Compound	Space group	System	Theory	E_vac − EF [eV]
La3Pd2ZnIn3	P-62m	(0001) facet, outermost layer Pd2In3, subsurface La3Zn	r2SCAN	4.2
Sc3RuC4	C2/m	(001) facet, outermost layer a half-occupied layer of Sc, subsurface Sc, 2 C and Ru	r2SCAN	2.8
TiFeRhGa	F-43m	(100) surface, ending in FeRh over TiGa	r2SCAN	4.3
SrCa2In2Ge	Cmcm	(010) facet, outermost layer Sr, subsurface 2 Ca	r2SCAN	2.7
L12 Mg3In	-	(110) facet, outermost layer a half-occupied layer of MgIn, subsurface 2 Mg	r2SCAN	3.8
YMgPd	P-62m	(11-20) facet, outermost layer Mg, subsurface 2 Y	r2SCAN	3.1
Ti3GaC	Cmcm	(021) facet, outermost layer a half-occupied layer of Ti, subsurface C	r2SCAN	3.3
Ca9Bi3N2	P-3m1	(0001) facet, outermost layer Bi, subsurface 3 Ca	r²SCAN+rVV10	3.5
Ti3Ni4P4	Pm	(100) facet, outermost layer a half-occupied layer of Ti, subsurface Ni	r2SCAN	3.1
Mg2B	P-3m1	(10-10) facet, outermost layer a half-occupied layer of Mg, subsurface MgB	r2SCAN	3.6
Ta2V2C3	C2/m	(31-1) facet, outermost layer V, subsurface Ta2C3	r2SCAN	3.9
Mn2AlC	P6_3/mmc	(10-10) facet, outermost layer Al (out of Mn2Al), subsurface 2 Mn (out of Mn2Al) and 2 C	r2SCAN	4.4
Ti3Mn2RuSi3	Amm2	(131) surface, ending in MnSi over Ti	r2SCAN	4.4
B2 TiRu	Pm-3m	(100) surface, ending in Ru over Ti	r2SCAN	3.8
Sc3Rh4Zn	R-3m	(0001) facet, outermost layer Rh, subsurface Sc	r2SCAN	4.0
Ta5Al3C	P6_3/mcm	(10-11) facet, outermost layer a half-occupied layer of TaAl, subsurface TaAl and TaAl	r2SCAN	4.2
TbCu4In	F-43m	(110) facet, outermost layer 2 Cu, subsurface TbCu2In	r2SCAN	4.3
ZrTaC2	R-3m	(10-11) facet, outermost layer C, subsurface Ta	r2SCAN	5.5
ScMn2	Cmcm	(110) surface, ending in Sc2Mn over 2 Mn	r2SCAN	3.7
HfMnSi	Pnma	(100) surface, ending in half a plane of Hf over Hf	r2SCAN	3.4
strontium digermanide (SrGe2)	P-3m1	(0001) facet, outermost layer a half-occupied layer of Sr, subsurface Ge	r2SCAN	2.3
Co7Ga	Fm-3m	(100) surface, ending in 4 Co over Co3Ga	r2SCAN	4.4
Zr4ON	I4_1md	(100) facet, outermost layer Zr, subsurface Zr2ON	r2SCAN	3.4
Fe5Al4Si	P4/mmm	(001) facet, outermost layer Fe, subsurface Al and Fe	r2SCAN	4.3